Computed values

* Cu3AlIn2O6 (C2/m), (010) surface, 9.5 Å film: GGA-PBE (remark: doubtful: it includes the strain energy of another functional's geometry) specific surface energy 1.05 J m-2
* PdSeS (Pca21), (010)-oriented surface, 11.4 Å thick layer: PET-OMAD-S (machine-learned potential) specific surface energy 0.81 J m-2
* Ga2AlPAs2 (Cm), (010) surface, 5.9 Å film: r²SCAN specific surface energy 0.87 J m-2
* wurtzite ZnO, (10-10)-oriented surface, 11.2 Å thick layer: GGA-PBE specific surface energy 1.06 J m-2
* HfO2 (P42/nmc), (100) surface, 5.4 Å film: rVV10 (remark: doubtful: it includes the strain energy of another functional's geometry) specific surface energy 2.10 J m-2
* InAl2P3 (P3m1), (11-20) surface, 6.0 Å film: GGA-PBE specific surface energy 0.79 J m-2
* ZnHgTe2 (R3m), (11-20)-oriented surface, 8.9 Å thick layer: GGA-PBEsol specific surface energy 0.21 J m-2
* hcp Cd (P63/mmc), (0001) surface, 15.9 Å film: r²SCAN (remark: doubtful: it includes the strain energy of another functional's geometry) specific surface energy 0.24 J m-2 [experimental value: Cd (phase not stated): mean surface energy 0.675 J/m² (563 to 573 K)]
* Bi2Ag4Ca (R-3m), (10-10)-oriented surface, 4.2 Å thick layer: GGA-PBE specific surface energy 0.59 J m-2
* Al2NP (P3m1), (11-20) surface, 7.0 Å film: BLYP specific surface energy 0.27 J m-2
* MoNi4 (I4/m), (110) surface, 4.1 Å film: WC (remark: doubtful: it includes the strain energy of another functional's geometry) specific surface energy 2.86 J m-2
* NaBiS2 (R-3m), (11-20) surface, 6.0 Å film: r²SCAN (remark: doubtful: it includes the strain energy of another functional's geometry) specific surface energy 0.72 J m-2
* 2H-GaAs, (10-10)-oriented surface, 10.6 Å thick layer: RPBE (remark: doubtful: it includes the strain energy of another functional's geometry) specific surface energy 0.41 J m-2 [experimental value: GaAs (zinc-blende, F-43m): surface energy 0.86 J/m² ((110) face)]
* Cu (Fm-3m), (110)-oriented surface, 8.9 Å thick layer: PBEsol+D3(BJ) (remark: doubtful: it includes the strain energy of another functional's geometry) specific surface energy 2.86 J m-2 [experimental value: Cu (Fm-3m): mean surface energy 1.72 J/m² (solid at melting point)]
* Sc3In2N5 (C2/m), (100) surface, 9.3 Å film: LDA (remark: doubtful: it includes the strain energy of another functional's geometry) specific surface energy 3.20 J m-2
* C54 TiSi2 (Fddd), (001)-oriented surface, 10.6 Å thick layer: PW91 (remark: doubtful: it includes the strain energy of another functional's geometry) specific surface energy 1.81 J m-2
* AlGa2Sb3 (Imm2), (010)-oriented surface, 13.0 Å thick layer: GGA-PBEsol specific surface energy 0.54 J m-2
* FeTeSe (Pmn21), (100)-oriented surface, 7.5 Å thick layer: GGA-PBEsol (remark: doubtful: it includes the strain energy of another functional's geometry) specific surface energy 1.15 J m-2
* FeBC (P63mc), (10-10)-oriented surface, 4.7 Å thick layer: GGA-PBE (remark: doubtful: the cells may differ in a second way, such as a distortion that only some of them made, so their differences needn't come from the stated change) specific surface energy 1.64 J m-2
* zinc-blende InP (F-43m), (110) surface, 10.4 Å film: WC (remark: doubtful: it includes the strain energy of another functional's geometry) specific surface energy 0.69 J m-2 [experimental value: surface energy 0.86 J/m² (single crystal, (110) face, indentation bend fracture)]
* CsCl-type RuSi, (110)-oriented surface, 8.2 Å thick layer: MACE-MPA-0 (machine-learned potential) specific surface energy 1.73 J m-2
* Al2GaYN4 (C2/m), (010)-oriented surface, 4.6 Å thick layer: PET-OMat-S (machine-learned potential) specific surface energy 2.10 J m-2
* MoW2Si6 (Immm), (001)-oriented surface, 9.7 Å thick layer: GGA-PBE specific surface energy 2.69 J m-2
* L12 PtCo3, (111)-oriented surface, 4.2 Å thick layer: GGA-PBEsol specific surface energy 2.16 J m-2